r2SCAN meta-GGA gives the a-Si0.7Hf0.3O1.71N0.19/AlGaAs2 interface (remark: a learned potential made the glass; this method failed its lab check) an insulator mass density ρ of 3.913 g/cm3 and a high-frequency dielectric constant of the insulator of 2.648.
r2SCAN meta-GGA predicts that the a-MgSnO3/Ge interface (remark: a learned potential made the glass; this method failed its lab check) has an insulator mass density ρ of 5.040 g/cm3 and a high-frequency dielectric constant of the insulator of 3.548.
r2SCAN meta-GGA predicts that the a-ZrO2/4H-SiC interface (remark: a learned potential made the glass) has an insulator mass density ρ of 5.262 g/cm3 and a high-frequency dielectric constant of the insulator of 4.525.
r2SCAN meta-GGA gives amorphous AlPO4 on 4H-SiC (remark: a learned potential made the glass) an insulator mass density ρ of 2.137 g/cm3 and a high-frequency dielectric constant of the insulator of 2.068.
r2SCAN meta-GGA predicts that the a-Hf0.6Sc0.4O1.8/GaN interface (remark: a learned potential made the glass) has an insulator mass density ρ of 7.008 g/cm3 and a high-frequency dielectric constant of the insulator of 4.088.
r2SCAN meta-GGA predicts that the a-Al0.7B0.3O1.5/4H-SiC interface (remark: a learned potential made the glass) has an insulator mass density ρ of 2.509 g/cm3 and a high-frequency dielectric constant of the insulator of 2.416.
r2SCAN meta-GGA gives the a-Ta0.9Sr0.1O2.35/GaAs interface (remark: a learned potential made the glass; this method failed its lab check) an insulator mass density ρ of 6.821 g/cm3 and a high-frequency dielectric constant of the insulator of 3.843.
r2SCAN meta-GGA gives the a-Mg0.7La0.3O1.15/4H-SiC interface (remark: a learned potential made the glass) an insulator mass density ρ of 4.277 g/cm3 and a high-frequency dielectric constant of the insulator of 3.380.
r2SCAN meta-GGA predicts that amorphous P0.9Nb0.1O2.5 on monolayer MoSe2 (remark: a learned potential made the glass; this method failed its lab check) has an insulator mass density ρ of 1.990 g/cm3 and a high-frequency dielectric constant of the insulator of 2.057.
r2SCAN meta-GGA predicts that the a-La0.7Al0.3O1.5/Ge interface (remark: a learned potential made the glass; this method failed its lab check) has an insulator mass density ρ of 5.406 g/cm3 and a high-frequency dielectric constant of the insulator of 3.782.
r2SCAN meta-GGA predicts that the a-Y0.7B0.3O1.5/GaN interface (remark: a learned potential made the glass) has an insulator mass density ρ of 4.360 g/cm3 and a high-frequency dielectric constant of the insulator of 3.349.
r2SCAN meta-GGA predicts that the a-Hf0.9Sc0.1O1.95/Si interface (remark: a learned potential made the glass; this method failed its lab check) has an insulator mass density ρ of 8.464 g/cm3 and a high-frequency dielectric constant of the insulator of 4.087.
r2SCAN meta-GGA gives the a-Be2La2O5/Si3Ge interface (remark: a learned potential made the glass; this method failed its lab check) an insulator mass density ρ of 5.302 g/cm3 and a high-frequency dielectric constant of the insulator of 3.806.
r2SCAN meta-GGA gives amorphous Nd0.9In0.1O1.5 on Ge (remark: a learned potential made the glass; this method failed its lab check) an insulator mass density ρ of 6.586 g/cm3 and a high-frequency dielectric constant of the insulator of 4.141.
r2SCAN meta-GGA gives amorphous Ta0.9Si0.1O2.45 on SiGe (remark: a learned potential made the glass; this method failed its lab check) an insulator mass density ρ of 6.318 g/cm3 and a high-frequency dielectric constant of the insulator of 3.670.
r2SCAN meta-GGA predicts that the a-Hf0.9Al0.1O1.95/InAlAs2 interface (remark: a learned potential made the glass; this method failed its lab check) has an insulator mass density ρ of 8.418 g/cm3 and a high-frequency dielectric constant of the insulator of 3.997.